Simulation summary

| compound | space group | case | functional | N(E) within ~0.4 eV of E_F [states/eV per atom] |
|---|---|---|---|---|
| Cr3Si-type Nb3Si | - | Hf_Nb defect, 1 out of 24 | r²SCAN | 1.019 |
| PtPd9Bi2 | P4/mmm | - | PBEsol | 0.991 |
| Ta5Mo4 | No. 164 | - | SG4 | 0.819 |
| Mo7CrN8 | No. 156 | F_N defect (site 4 of 4), 12.5% F doping | HSE06 | 0.299 |
| V3W | Fm-3m | neutral V vacancy (next to 4 V and 4 W), 32-atom cell | HSE06 | 1.001 |
| Ta7NbC8 | No. 10 | B_C defect (site 4 of 4), 1 out of 16 | HSE12s | 0.263 |
| NiAuSn4 | No. 123 | neutral C_i defect, 24-atom supercell | PBEsol | 0.446 |
| LaB4C4 | No. 187 | - | MS2 | 0.335 |